Relaxed structures from a DFT study of Cu substituting for Ir at the metastable form of the coincidence interface of IrAl(110) with O-terminated α-quartz SiO2(0001)

They can include metastable forms and reference structures, such as a clean host or a free molecule. Learned potentials proposed many of the starting structures, and made any amorphous part.

A periodic cell (Al63CuIr62O72Si30), relaxed in r2SCAN with the first 38 atoms held:
228
Lattice="0 8.4671 0 -14.9678 0 0 -0.5957 -0.9874 24.3808" pbc="T T T"
Al -13.239 5.797 0.033
Ir -11.657 3.868 0.146
Al -4.309 5.951 0.081
Ir -5.744 3.912 0.221
Ir -14.895 3.961 0.208
Ir -8.651 4.042 0.193
Ir -2.749 4.044 0.239
Ir -8.664 8.09 0.151
Ir -14.698 8.233 0.214
Ir -11.919 8.235 0.2
Ir -2.847 8.153 0.22
Ir -5.692 8.268 0.215
Si -12.256 1.557 21.5
Si -9.775 5.786 21.554
Si -14.774 5.717 21.72
Si -7.332 1.705 21.752
Si -2.222 1.683 21.795
Si -4.748 5.97 21.777
O -13.635 0.93 21.986
O -1.036 4.882 22.315
O -11.019 5.281 22.415
O -5.954 1.797 22.627
O -8.52 5.962 22.594
O -3.39 6.124 22.657
O -8.517 1.455 22.835
O -11.308 1.643 22.833
O -3.344 1.231 22.923
O -0.981 1.627 22.895
O -5.862 5.511 22.922
O -13.757 5.891 22.994
Al -14.227 0.885 23.607
Al -2.142 5.131 23.638
Al -4.931 0.855 23.801
Al -7.631 5.021 23.814
Al -10.921 5.033 24.148
Al -10.831 0.613 24.221
Al -1.972 0.691 24.34
Al -7.91 0.736 24.374
Al -13.241 3.764 2.09
Al -10.239 3.792 2.133
Al -10.268 8.016 2.077
Al -1.272 8.021 2.15
Ir -14.772 1.712 2.201
Ir -11.744 1.671 2.183
Ir -8.775 1.663 2.154
Ir -5.777 1.689 2.219
Ir -2.786 1.679 2.197
Al -7.261 3.803 2.176
Al -4.269 3.783 2.198
Al -1.303 3.815 2.229
Ir -14.748 5.908 2.187
Ir -11.765 5.903 2.155
Ir -8.779 5.918 2.182
Ir -5.781 5.916 2.201
Ir -2.77 5.939 2.244
Al -13.279 8.043 2.215
Al -7.259 8.011 2.17
Al -4.277 8.043 2.228
Al -13.256 1.692 4.248
Al -10.281 1.682 4.232
Al -13.272 5.918 4.238
Al -10.263 5.921 4.232
Al -7.271 1.685 4.253
Al -4.273 1.689 4.282
Al -1.29 1.692 4.261
Ir -14.748 3.797 4.302
Ir -11.765 3.805 4.267
Ir -8.773 3.785 4.273
Ir -5.773 3.804 4.309
Ir -2.786 3.806 4.322
Al -7.285 5.923 4.251
Al -4.275 5.927 4.27
Al -1.269 5.929 4.284
Ir -14.765 8.045 4.308
Ir -11.764 8.018 4.279
Ir -8.779 8.04 4.279
Ir -5.778 8.029 4.313
Ir -2.769 8.038 4.331
Ir -8.775 5.907 6.345
Ir -14.756 1.681 6.389
Ir -11.768 1.679 6.35
Ir -8.783 1.688 6.355
Ir -5.769 1.682 6.38
Ir -2.774 1.693 6.398
Al -13.259 3.805 6.406
Al -10.279 3.798 6.394
Al -7.267 3.799 6.397
Al -4.28 3.802 6.446
Al -1.268 3.804 6.424
Ir -14.752 5.924 6.384
Ir -11.777 5.918 6.353
Ir -5.77 5.916 6.379
Ir -2.772 5.915 6.398
Al -13.27 8.035 6.436
Al -10.284 8.037 6.392
Al -7.279 8.039 6.414
Al -4.253 8.042 6.435
Al -1.284 8.043 6.479
Ir -11.754 3.817 8.434
Al -10.272 5.931 8.445
Ir -8.798 8.047 8.43
Al -13.242 1.696 8.496
Al -10.3 1.692 8.511
Al -7.282 1.683 8.466
Ir -14.753 3.825 8.463
Ir -8.744 3.817 8.477
Ir -5.815 3.816 8.512
Ir -2.759 3.807 8.495
Al -7.285 5.948 8.481
Al -4.256 5.936 8.512
Ir -14.742 8.035 8.521
Ir -11.76 8.043 8.461
Ir -5.766 8.048 8.462
Ir -2.796 8.057 8.517
Al -4.262 1.693 8.552
Al -1.298 1.681 8.572
Al -13.301 5.928 8.566
Al -1.266 5.949 8.565
Ir -14.701 1.648 10.495
Ir -8.821 1.596 10.494
Ir -5.784 1.666 10.516
Ir -11.759 5.866 10.487
Ir -8.79 6.034 10.487
Ir -5.808 5.964 10.485
Ir -11.751 1.763 10.568
Al -10.188 3.859 10.643
Ir -2.765 6.027 10.575
Al -7.285 -0.384 10.65
Ir -2.854 1.625 10.688
Al -4.249 3.886 10.664
Ir -14.761 6.001 10.693
Cu -13.195 -0.403 10.816
Ir -7.345 3.768 10.873
Ir -1.186 3.803 10.87
Al -13.327 3.714 11.209
Al -10.431 7.901 11.17
Al -1.201 -0.363 11.315
Al -4.38 7.867 11.306
Al -7.236 5.761 12.517
Al -4.554 1.631 12.628
Al -10.13 1.66 12.578
Al -12.916 5.969 12.606
Al -1.115 2.22 12.837
Al -1.892 5.262 12.795
O -10.45 -0.064 13.018
O -13.117 4.198 13.037
O -4.811 -0.1 13.129
O -1.07 0.292 13.094
O -7.566 4.12 13.099
O -2.273 3.747 13.716
O -6.873 6.806 13.819
O -9.586 2.555 13.919
O -14.836 2.474 14.039
O -2 6.507 14
O -12.277 6.738 13.993
O -4.534 2.524 14.074
Si -5.858 -0.557 14.348
Si -13.803 3.609 14.438
Si -8.503 3.65 14.355
Si -11.222 7.863 14.391
Si -1.334 7.879 14.482
Si -3.513 3.526 14.773
O -6.691 0.73 14.862
O -9.277 4.958 14.911
O -11.978 0.673 15.012
O -14.542 4.918 15.05
O -4.291 4.888 15.137
O -2.246 0.443 15.341
O -10.081 7.374 15.427
O -15.041 7.464 15.441
O -12.669 3.117 15.491
O -7.502 3.137 15.517
O -4.971 7.384 15.587
Si -6.972 1.733 16.102
O -2.827 2.925 16.103
Si -9.53 6.012 16.104
Si -12.11 1.764 16.193
Si -14.592 6.078 16.176
Si -4.529 6.003 16.28
Si -2.236 1.497 16.567
O -10.66 1.99 16.871
O -5.613 1.969 16.949
O -13.148 6.274 16.859
O -8.154 6.284 16.907
O -8.123 1.144 17.075
O -0.753 1.723 17.125
O -10.641 5.45 17.132
O -3.163 6.267 17.076
O -13.141 1.244 17.331
O -5.657 5.531 17.334
O -0.664 5.602 17.334
O -3.233 0.97 17.72
Si -9.516 1.394 17.852
Si -12.039 5.711 17.893
Si -7.112 5.713 18
Si -2.058 5.774 18.127
Si -14.516 1.43 18.153
Si -4.695 1.477 18.181
O -9.947 -0.037 18.463
O -12.492 4.301 18.534
O -7.568 4.271 18.558
O -5.394 0.218 18.881
O -2.538 4.411 18.864
O -14.865 0.091 18.99
O -9.323 2.429 19.079
O -11.876 6.793 19.078
O -14.41 2.662 19.191
O -4.521 2.686 19.24
O -7.048 6.716 19.276
O -1.924 6.896 19.27
Si -10.861 -0.577 19.684
Si -8.481 3.634 19.726
Si -13.352 3.738 19.778
Si -3.551 3.761 19.939
Si -6.254 -0.549 19.988
Si -0.965 -0.529 20.028
O -11.644 0.669 20.308
O -9.448 4.744 20.355
O -14.147 4.964 20.449
O -4.512 4.862 20.636
O -7.268 0.46 20.72
O -1.942 0.604 20.656
O -12.418 3.047 20.888
O -7.534 3.071 20.92
O -9.982 7.228 20.855
O -2.673 3.045 21.103
O -5.221 7.349 21.11
O -15.194 7.196 21.24

A periodic cell (Al63CuIr62O72Si30), relaxed in r2SCAN with the first 38 atoms held:
228
Lattice="0 8.4671 0 -14.9678 0 0 -0.5957 -0.9874 24.3808" pbc="T T T"
Al -13.239 5.797 0.033
Ir -11.657 3.868 0.146
Al -4.309 5.951 0.081
Ir -5.744 3.912 0.221
Ir -14.895 3.961 0.208
Ir -8.651 4.042 0.193
Ir -2.749 4.044 0.239
Ir -8.664 8.09 0.151
Ir -14.698 8.233 0.214
Ir -11.919 8.235 0.2
Ir -2.847 8.153 0.22
Ir -5.692 8.268 0.215
Si -12.256 1.557 21.5
Si -9.775 5.786 21.554
Si -14.774 5.717 21.72
Si -7.332 1.705 21.752
Si -2.222 1.683 21.795
Si -4.748 5.97 21.777
O -13.635 0.93 21.986
O -1.036 4.882 22.315
O -11.019 5.281 22.415
O -5.954 1.797 22.627
O -8.52 5.962 22.594
O -3.39 6.124 22.657
O -8.517 1.455 22.835
O -11.308 1.643 22.833
O -3.344 1.231 22.923
O -0.981 1.627 22.895
O -5.862 5.511 22.922
O -13.757 5.891 22.994
Al -14.227 0.885 23.607
Al -2.142 5.131 23.638
Al -4.931 0.855 23.801
Al -7.631 5.021 23.814
Al -10.921 5.033 24.148
Al -10.831 0.613 24.221
Al -1.972 0.691 24.34
Al -7.91 0.736 24.374
Al -13.244 3.762 2.093
Al -10.245 3.79 2.135
Al -10.272 8.014 2.076
Al -1.275 8.019 2.149
Ir -14.776 1.712 2.204
Ir -11.751 1.67 2.185
Ir -8.781 1.662 2.154
Ir -5.782 1.686 2.218
Ir -2.789 1.678 2.197
Al -7.265 3.801 2.175
Al -4.272 3.78 2.198
Al -1.305 3.812 2.231
Ir -14.752 5.905 2.19
Ir -11.771 5.901 2.158
Ir -8.786 5.917 2.182
Ir -5.786 5.914 2.2
Ir -2.773 5.936 2.244
Al -13.283 8.041 2.216
Al -7.263 8.009 2.17
Al -4.281 8.041 2.227
Al -10.291 1.678 4.234
Al -13.28 5.914 4.243
Al -10.272 5.917 4.233
Al -7.293 5.919 4.249
Al -13.265 1.688 4.253
Al -7.279 1.681 4.253
Al -4.279 1.685 4.283
Al -1.296 1.689 4.265
Ir -14.755 3.793 4.312
Ir -11.776 3.801 4.275
Ir -8.781 3.781 4.274
Ir -5.781 3.8 4.306
Ir -2.793 3.802 4.323
Al -4.283 5.923 4.27
Al -1.277 5.925 4.286
Ir -14.772 8.042 4.309
Ir -11.773 8.014 4.28
Ir -8.787 8.036 4.278
Ir -5.786 8.026 4.311
Ir -2.777 8.034 4.329
Ir -8.786 5.899 6.343
Ir -14.771 1.673 6.399
Ir -11.779 1.67 6.358
Ir -8.794 1.683 6.355
Ir -5.781 1.678 6.379
Ir -2.784 1.69 6.398
Al -13.277 3.799 6.426
Al -10.291 3.79 6.396
Al -7.276 3.793 6.394
Al -4.295 3.795 6.445
Al -1.277 3.798 6.436
Ir -14.769 5.924 6.389
Ir -11.786 5.911 6.359
Ir -5.783 5.911 6.376
Ir -2.783 5.906 6.396
Al -13.28 8.029 6.438
Al -10.292 8.031 6.388
Al -7.289 8.034 6.413
Al -4.264 8.037 6.433
Al -1.303 8.038 6.47
Al -10.283 5.921 8.441
Ir -8.812 8.04 8.425
Al -13.259 1.708 8.509
Al -10.313 1.678 8.514
Al -7.293 1.674 8.469
Ir -14.776 3.818 8.484
Ir -11.751 3.792 8.451
Ir -8.751 3.807 8.47
Ir -5.83 3.811 8.513
Ir -2.799 3.797 8.486
Al -7.301 5.942 8.482
Al -4.279 5.934 8.509
Ir -14.761 8.028 8.526
Ir -11.792 8.028 8.48
Ir -5.774 8.044 8.459
Ir -2.796 8.051 8.501
Al -4.276 1.68 8.56
Al -1.308 1.689 8.602
Al -13.316 5.896 8.562
Al -1.284 5.925 8.583
Ir -8.841 1.576 10.501
Ir -5.804 1.661 10.52
Ir -11.759 5.804 10.478
Ir -8.818 6.045 10.49
Ir -5.834 5.962 10.483
Al -7.293 -0.392 10.645
Ir -14.724 1.731 10.553
Ir -11.756 1.739 10.596
Ir -2.791 6.004 10.576
Ir -2.854 1.61 10.704
Al -10.147 3.841 10.665
Cu -1.326 3.771 10.739
Al -4.285 3.877 10.67
Ir -14.808 5.886 10.708
Ir -13.253 -0.421 10.825
Ir -7.371 3.767 10.873
Al -13.269 3.717 11.234
Al -10.499 7.884 11.21
Al -1.153 -0.38 11.288
Al -4.375 7.86 11.288
Al -7.249 5.766 12.518
Al -10.099 1.636 12.603
Al -4.508 1.628 12.619
Al -12.984 6.029 12.604
Al -1.87 5.385 12.735
Al -1.053 2.091 12.772
O -10.426 -0.084 13.047
O -13.134 4.223 13.045
O -4.807 -0.097 13.113
O -1.03 0.227 13.097
O -7.573 4.125 13.101
O -2.211 3.805 13.535
O -6.88 6.824 13.81
O -9.575 2.548 13.938
O -14.852 2.482 14.009
O -4.439 2.539 14.048
O -2.009 6.508 14.045
O -12.247 6.697 14.005
Si -5.85 -0.549 14.335
Si -13.813 3.606 14.436
Si -8.5 3.654 14.364
Si -11.216 7.84 14.41
Si -1.314 7.867 14.508
Si -3.402 3.577 14.668
O -6.663 0.75 14.853
O -9.279 4.959 14.915
O -11.985 0.649 15.018
O -14.549 4.898 15.08
O -4.214 4.91 15.073
O -2.211 0.461 15.339
O -12.684 3.089 15.483
O -7.49 3.149 15.523
O -10.079 7.372 15.459
O -15.021 7.452 15.463
O -4.959 7.381 15.568
O -2.671 2.996 15.984
Si -6.957 1.743 16.099
Si -9.518 6.006 16.117
Si -12.102 1.749 16.192
Si -4.497 5.995 16.239
Si -14.578 6.064 16.198
Si -2.175 1.56 16.525
O -10.645 1.985 16.852
O -5.602 1.984 16.948
O -13.127 6.26 16.864
O -8.132 6.275 16.902
O -8.107 1.143 17.067
O -0.694 1.745 17.101
O -3.149 6.27 17.063
O -10.618 5.436 17.153
O -5.635 5.496 17.274
O -13.106 1.231 17.357
O -0.647 5.606 17.364
O -3.192 1.087 17.682
Si -9.503 1.399 17.842
Si -12.02 5.704 17.904
Si -7.071 5.709 17.978
Si -2.056 5.777 18.128
Si -14.492 1.427 18.157
Si -4.67 1.508 18.172
O -9.933 -0.025 18.47
O -12.48 4.297 18.546
O -7.532 4.283 18.572
O -5.317 0.225 18.88
O -2.54 4.411 18.858
O -14.875 0.087 18.98
O -9.309 2.449 19.057
O -11.861 6.795 19.08
O -14.394 2.651 19.204
O -4.533 2.704 19.249
O -6.986 6.736 19.234
O -1.94 6.9 19.274
Si -10.85 -0.571 19.686
Si -8.468 3.646 19.722
Si -13.345 3.737 19.787
Si -3.548 3.767 19.941
Si -6.213 -0.532 19.97
Si -0.97 -0.529 20.024
O -11.642 0.673 20.307
O -9.441 4.754 20.348
O -14.145 4.962 20.451
O -4.509 4.869 20.634
O -7.238 0.477 20.695
O -1.942 0.606 20.654
O -12.412 3.052 20.901
O -7.542 3.076 20.93
O -9.977 7.234 20.862
O -2.672 3.046 21.104
O -5.212 7.355 21.116
O -15.195 7.194 21.235

A periodic cell (Al63CuIr62O72Si30), relaxed in r2SCAN with the first 38 atoms held:
228
Lattice="0 8.4671 0 -14.9678 0 0 -0.5957 -0.9874 24.3808" pbc="T T T"
Al -13.239 5.797 0.033
Ir -11.657 3.868 0.146
Al -4.309 5.951 0.081
Ir -5.744 3.912 0.221
Ir -14.895 3.961 0.208
Ir -8.651 4.042 0.193
Ir -2.749 4.044 0.239
Ir -8.664 8.09 0.151
Ir -14.698 8.233 0.214
Ir -11.919 8.235 0.2
Ir -2.847 8.153 0.22
Ir -5.692 8.268 0.215
Si -12.256 1.557 21.5
Si -9.775 5.786 21.554
Si -14.774 5.717 21.72
Si -7.332 1.705 21.752
Si -2.222 1.683 21.795
Si -4.748 5.97 21.777
O -13.635 0.93 21.986
O -1.036 4.882 22.315
O -11.019 5.281 22.415
O -5.954 1.797 22.627
O -8.52 5.962 22.594
O -3.39 6.124 22.657
O -8.517 1.455 22.835
O -11.308 1.643 22.833
O -3.344 1.231 22.923
O -0.981 1.627 22.895
O -5.862 5.511 22.922
O -13.757 5.891 22.994
Al -14.227 0.885 23.607
Al -2.142 5.131 23.638
Al -4.931 0.855 23.801
Al -7.631 5.021 23.814
Al -10.921 5.033 24.148
Al -10.831 0.613 24.221
Al -1.972 0.691 24.34
Al -7.91 0.736 24.374
Al -13.24 3.762 2.091
Al -10.24 3.789 2.134
Al -10.267 8.014 2.076
Al -1.269 8.019 2.149
Ir -14.77 1.711 2.203
Ir -11.744 1.67 2.184
Ir -8.775 1.662 2.153
Ir -5.776 1.687 2.216
Ir -2.783 1.677 2.195
Al -7.26 3.8 2.175
Al -4.266 3.779 2.196
Al -1.299 3.813 2.229
Ir -14.746 5.906 2.189
Ir -11.764 5.9 2.157
Ir -8.779 5.915 2.181
Ir -5.779 5.912 2.199
Ir -2.768 5.936 2.242
Al -13.279 8.041 2.215
Al -7.258 8.008 2.168
Al -4.276 8.041 2.226
Al -13.254 1.688 4.249
Al -10.281 1.676 4.231
Al -7.269 1.678 4.25
Al -13.269 5.914 4.239
Al -10.26 5.916 4.231
Al -7.282 5.918 4.247
Al -4.27 1.684 4.277
Al -1.286 1.688 4.26
Ir -14.744 3.794 4.307
Ir -11.763 3.8 4.273
Ir -8.771 3.779 4.273
Ir -5.77 3.799 4.305
Ir -2.783 3.802 4.319
Al -4.274 5.923 4.268
Al -1.267 5.926 4.283
Ir -14.762 8.042 4.309
Ir -11.762 8.013 4.278
Ir -8.777 8.035 4.273
Ir -5.776 8.025 4.306
Ir -2.767 8.034 4.327
Ir -8.764 5.903 6.339
Ir -14.754 1.674 6.393
Ir -11.761 1.67 6.354
Ir -8.779 1.675 6.35
Ir -5.767 1.668 6.37
Ir -2.773 1.691 6.39
Al -13.261 3.797 6.417
Al -10.271 3.789 6.399
Al -7.26 3.791 6.387
Al -4.28 3.797 6.443
Al -1.26 3.798 6.424
Ir -14.751 5.921 6.386
Ir -11.767 5.909 6.356
Ir -5.772 5.917 6.372
Ir -2.773 5.905 6.393
Al -13.264 8.028 6.438
Al -10.275 8.028 6.385
Al -7.275 8.029 6.414
Al -4.253 8.034 6.431
Al -1.288 8.038 6.471
Ir -11.745 3.794 8.448
Ir -8.751 3.792 8.434
Al -10.245 5.914 8.429
Ir -8.789 8.035 8.427
Al -13.233 1.699 8.493
Al -10.299 1.674 8.513
Al -7.276 1.684 8.459
Al -4.259 1.677 8.546
Ir -14.764 3.814 8.487
Ir -5.78 3.802 8.458
Ir -2.755 3.8 8.492
Al -13.291 5.9 8.542
Al -7.283 5.915 8.495
Al -4.26 5.931 8.521
Al -1.277 5.944 8.545
Ir -14.734 8.029 8.532
Ir -11.757 8.023 8.479
Ir -5.77 8.034 8.46
Ir -2.801 8.048 8.503
Al -1.301 1.669 8.56
Ir -8.808 1.629 10.482
Ir -14.707 1.671 10.489
Ir -5.791 1.683 10.493
Ir -11.709 5.814 10.453
Ir -5.825 5.921 10.5
Ir -8.788 5.988 10.495
Al -7.294 -0.394 10.644
Ir -11.745 1.761 10.59
Ir -14.793 5.961 10.636
Ir -2.762 6.049 10.576
Ir -2.855 1.594 10.675
Al -10.17 3.827 10.653
Al -4.211 3.882 10.656
Ir -13.211 -0.416 10.825
Cu -7.328 3.74 10.819
Ir -1.221 3.791 10.89
Al -13.302 3.748 11.195
Al -10.431 7.909 11.165
Al -1.18 -0.353 11.331
Al -4.42 7.863 11.274
Al -7.211 5.738 12.537
Al -4.556 1.643 12.612
Al -9.988 1.655 12.61
Al -12.885 6.062 12.58
Al -1.93 5.257 12.801
Al -1.118 2.242 12.862
O -10.388 -0.056 13.023
O -13.131 4.273 13.008
O -4.835 -0.08 13.107
O -1.079 0.314 13.107
O -7.602 4.189 13.185
O -2.269 3.747 13.747
O -6.922 6.877 13.783
O -14.801 2.504 14.014
O -9.55 2.55 13.98
O -1.997 6.518 13.991
O -12.2 6.723 14.004
O -4.535 2.531 14.06
Si -5.884 -0.523 14.335
Si -13.778 3.649 14.417
Si -8.507 3.693 14.422
Si -11.177 7.881 14.395
Si -1.342 -0.578 14.489
Si -3.527 3.526 14.785
O -6.689 0.773 14.866
O -11.962 0.686 14.992
O -9.352 4.947 14.996
O -14.531 4.934 15.058
O -4.3 4.893 15.136
O -2.26 0.447 15.349
O -15.048 7.475 15.446
O -12.639 3.14 15.456
O -10.053 7.415 15.459
O -7.507 3.172 15.59
O -4.996 7.386 15.564
Si -6.979 1.752 16.125
O -2.859 2.921 16.12
Si -12.103 1.781 16.169
Si -9.539 6.045 16.15
Si -14.598 6.09 16.185
Si -4.542 6.017 16.273
Si -2.251 1.498 16.579
O -10.665 1.993 16.876
O -13.162 6.298 16.88
O -8.144 6.299 16.926
O -5.613 1.969 16.968
O -8.125 1.132 17.087
O -0.766 1.738 17.124
O -3.172 6.286 17.064
O -10.643 5.52 17.203
O -13.155 1.265 17.294
O -5.653 5.542 17.343
O -0.678 5.607 17.33
O -3.235 0.962 17.736
Si -9.523 1.388 17.853
Si -12.061 5.739 17.926
Si -7.108 5.712 18.012
Si -14.519 1.435 18.137
Si -2.073 5.783 18.121
Si -4.698 1.47 18.196
O -9.963 -0.044 18.462
O -12.502 4.313 18.539
O -7.566 4.268 18.562
O -5.399 0.206 18.884
O -2.558 4.417 18.854
O -14.87 0.091 18.971
O -9.325 2.424 19.082
O -11.922 6.812 19.123
O -14.405 2.654 19.188
O -4.523 2.674 19.261
O -7.044 6.701 19.301
O -1.931 6.899 19.27
Si -10.869 -0.575 19.692
Si -8.484 3.63 19.726
Si -13.356 3.736 19.78
Si -3.553 3.76 19.941
Si -6.255 -0.555 19.997
Si -0.963 -0.527 20.019
O -11.634 0.684 20.309
O -9.449 4.742 20.357
O -14.157 4.956 20.45
O -4.515 4.861 20.638
O -7.269 0.458 20.724
O -1.936 0.606 20.655
O -12.422 3.049 20.893
O -7.536 3.07 20.922
O -9.982 7.229 20.857
O -2.668 3.048 21.103
O -5.216 7.355 21.12
O -15.189 7.195 21.231

A periodic cell (Al63CuIr62O72Si30), relaxed in r2SCAN with the first 38 atoms held:
228
Lattice="0 8.4671 0 -14.9678 0 0 -0.5957 -0.9874 24.3808" pbc="T T T"
Al -13.239 5.797 0.033
Ir -11.657 3.868 0.146
Al -4.309 5.951 0.081
Ir -5.744 3.912 0.221
Ir -14.895 3.961 0.208
Ir -8.651 4.042 0.193
Ir -2.749 4.044 0.239
Ir -8.664 8.09 0.151
Ir -14.698 8.233 0.214
Ir -11.919 8.235 0.2
Ir -2.847 8.153 0.22
Ir -5.692 8.268 0.215
Si -12.256 1.557 21.5
Si -9.775 5.786 21.554
Si -14.774 5.717 21.72
Si -7.332 1.705 21.752
Si -2.222 1.683 21.795
Si -4.748 5.97 21.777
O -13.635 0.93 21.986
O -1.036 4.882 22.315
O -11.019 5.281 22.415
O -5.954 1.797 22.627
O -8.52 5.962 22.594
O -3.39 6.124 22.657
O -8.517 1.455 22.835
O -11.308 1.643 22.833
O -3.344 1.231 22.923
O -0.981 1.627 22.895
O -5.862 5.511 22.922
O -13.757 5.891 22.994
Al -14.227 0.885 23.607
Al -2.142 5.131 23.638
Al -4.931 0.855 23.801
Al -7.631 5.021 23.814
Al -10.921 5.033 24.148
Al -10.831 0.613 24.221
Al -1.972 0.691 24.34
Al -7.91 0.736 24.374
Al -13.244 3.763 2.092
Al -10.244 3.791 2.134
Al -10.272 8.015 2.075
Ir -14.776 1.712 2.208
Ir -11.751 1.671 2.185
Ir -8.779 1.662 2.152
Ir -5.778 1.688 2.218
Ir -2.786 1.679 2.2
Al -7.263 3.802 2.175
Al -4.269 3.78 2.198
Al -1.303 3.814 2.232
Ir -14.751 5.906 2.192
Ir -11.769 5.902 2.156
Ir -8.783 5.918 2.18
Ir -5.782 5.915 2.199
Ir -2.771 5.936 2.245
Al -13.284 8.042 2.216
Al -7.26 8.01 2.168
Al -4.278 8.042 2.228
Al -1.274 8.02 2.151
Al -10.288 1.68 4.229
Al -7.276 1.682 4.249
Al -13.275 5.916 4.24
Al -10.269 5.918 4.227
Al -7.287 5.92 4.246
Al -13.266 1.689 4.256
Al -4.274 1.685 4.285
Al -1.293 1.689 4.271
Ir -14.753 3.796 4.317
Ir -11.773 3.802 4.274
Ir -8.779 3.783 4.272
Ir -5.776 3.801 4.307
Ir -2.789 3.802 4.327
Al -4.28 5.925 4.268
Al -1.277 5.927 4.287
Ir -14.771 8.043 4.317
Ir -11.771 8.016 4.279
Ir -8.783 8.037 4.274
Ir -5.781 8.027 4.311
Ir -2.772 8.035 4.334
Ir -8.79 1.686 6.349
Ir -8.779 5.901 6.336
Ir -14.767 1.675 6.41
Ir -11.773 1.676 6.354
Ir -5.779 1.678 6.376
Ir -2.78 1.686 6.408
Al -13.263 3.798 6.423
Al -10.288 3.793 6.398
Al -7.273 3.794 6.391
Al -4.291 3.797 6.445
Al -1.276 3.797 6.434
Ir -14.761 5.928 6.396
Ir -11.78 5.913 6.356
Ir -5.775 5.912 6.376
Ir -2.78 5.912 6.4
Al -13.285 8.036 6.44
Al -10.282 8.034 6.375
Al -7.283 8.036 6.409
Al -4.259 8.038 6.438
Al -1.297 8.046 6.49
Al -10.266 5.923 8.43
Ir -11.776 8.034 8.448
Ir -8.809 8.044 8.418
Al -13.24 1.707 8.508
Al -10.311 1.686 8.506
Al -7.298 1.674 8.461
Al -4.287 1.686 8.543
Ir -14.769 3.803 8.492
Ir -11.75 3.798 8.468
Ir -8.747 3.809 8.471
Ir -5.83 3.809 8.509
Ir -2.784 3.801 8.488
Al -13.305 5.906 8.545
Al -7.295 5.945 8.471
Al -4.267 5.936 8.522
Ir -5.776 8.042 8.461
Ir -2.802 8.053 8.533
Al -1.307 1.693 8.631
Al -1.284 5.944 8.552
Ir -14.756 8.073 8.584
Ir -8.859 1.581 10.496
Cu -14.618 1.669 10.531
Ir -5.821 1.65 10.514
Ir -11.737 5.833 10.461
Ir -8.796 6.032 10.484
Ir -5.837 5.957 10.481
Al -7.3 -0.393 10.639
Ir -11.76 1.743 10.621
Ir -14.789 5.965 10.646
Ir -2.752 5.966 10.576
Ir -2.929 1.61 10.679
Al -10.143 3.855 10.671
Al -4.303 3.887 10.669
Ir -13.148 -0.391 10.804
Ir -1.208 3.672 10.864
Ir -7.357 3.753 10.883
Al -13.34 3.76 11.182
Al -10.389 7.87 11.235
Al -1.275 -0.388 11.252
Al -4.372 7.832 11.299
Al -7.253 5.762 12.518
Al -4.59 1.61 12.625
Al -10.079 1.656 12.613
Al -12.939 6.06 12.58
Al -1.84 5.243 12.766
Al -1.133 2.267 12.887
O -1.052 0.324 13.025
O -13.126 4.258 13.003
O -10.388 -0.07 13.057
O -4.825 -0.119 13.127
O -7.569 4.119 13.105
O -2.243 3.743 13.734
O -6.897 6.806 13.825
O -1.944 6.518 13.948
O -14.788 2.48 14.02
O -9.572 2.557 13.96
O -12.221 6.714 13.996
O -4.523 2.532 14.052
Si -5.873 -0.564 14.349
Si -1.291 -0.57 14.425
Si -13.768 3.636 14.411
Si -8.492 3.662 14.376
Si -11.196 7.86 14.412
Si -3.508 3.528 14.769
O -6.689 0.738 14.857
O -9.265 4.971 14.924
O -11.97 0.671 15.008
O -14.528 4.921 15.047
O -4.278 4.895 15.126
O -2.206 0.465 15.285
O -15.004 7.481 15.395
O -12.627 3.135 15.452
O -7.481 3.151 15.531
O -10.069 7.388 15.469
O -4.984 7.38 15.589
Si -6.966 1.736 16.104
O -2.835 2.917 16.1
Si -9.517 6.017 16.125
Si -12.099 1.779 16.175
Si -14.573 6.098 16.156
Si -4.525 6.002 16.277
Si -2.23 1.486 16.543
O -13.13 6.287 16.846
O -10.655 1.993 16.868
O -5.604 1.963 16.946
O -8.136 6.284 16.919
O -8.119 1.147 17.073
O -0.756 1.719 17.119
O -10.627 5.447 17.15
O -3.155 6.271 17.063
O -13.144 1.274 17.309
O -5.641 5.518 17.336
O -0.652 5.64 17.314
O -3.232 0.934 17.679
Si -9.513 1.396 17.85
Si -12.034 5.717 17.892
Si -7.094 5.709 18.008
Si -14.513 1.441 18.143
Si -2.044 5.793 18.116
Si -4.677 1.471 18.17
O -9.942 -0.034 18.465
O -12.497 4.309 18.529
O -7.555 4.27 18.566
O -5.379 0.227 18.89
O -2.514 4.431 18.865
O -14.849 0.102 18.988
O -9.32 2.433 19.076
O -11.876 6.8 19.076
O -14.414 2.673 19.18
O -4.479 2.689 19.213
O -7.027 6.715 19.279
O -1.916 6.919 19.255
Si -10.858 -0.575 19.684
Si -8.478 3.635 19.727
Si -13.353 3.742 19.774
Si -3.531 3.771 19.932
Si -6.243 -0.544 19.991
Si -0.953 -0.518 20.023
O -11.642 0.671 20.308
O -9.446 4.746 20.354
O -14.146 4.965 20.449
O -4.505 4.865 20.631
O -7.265 0.461 20.718
O -1.934 0.611 20.651
O -12.42 3.045 20.882
O -7.534 3.072 20.923
O -9.981 7.228 20.855
O -2.668 3.048 21.103
O -5.214 7.354 21.117
O -15.191 7.195 21.234
